r²SCAN+rVV10//rev-vdW-DF2 predicts that Ru(Me-amd)2(CO)2 adsorbed on Ru(0001) precovered with 4.4 C2H5 per nm² (1.59 nm² cell, Me-amd: N,N'-dimethylacetamidinate) (remark: the same calculation in rev-vdW-DF2 missed its lab check on clean surfaces; the layer rearranges into a higher form than its reference, and a lower one may exist; the search may have missed a lower arrangement of the layer) has an adsorption energy E_ads (negative = bound) of -2.54 eV.